Calculated properties

With r²SCAN+rVV10, we obtain for ruthenium in an interstitial position in rhombohedral dibismuth tritelluride [#166] (remark: the spin is unsure; a lower state may be missing) a Ru site-projected magnetic moment inside the PAW augmentation sphere, defect charge +1 of 0.53 Bohr magnetons and a Ru site-projected magnetic moment inside the PAW augmentation sphere, defect charge 0 of 1.02 Bohr magnetons.